Computed values

According to PBEsol ΔSCF on r2SCAN+rVV10 geometries, a C atom (in C9H23Al2O2; bonded to 3 H and C; one of 4 alike) of the adsorbed product of the step O-SiMe3* + [AlMe2(OiPr)]2 → O-Al2Me3(OiPr)2* + SiMe4 (earlier: SiMe3(NMe2) binds at O-H and loses NMe2 as HNMe2) on α-cristobalite SiO2 (101) with silanol number α_OH = 4.9 nm⁻² (single silanols) (θ = 0.61 nm⁻²) (remark: its lab check passed, but had no case like this; the product may have lower forms) has a core-level C 1s binding energy (from the vacuum level of the adsorbate-free surface, calibrated to one measured line) of 290.33 eV.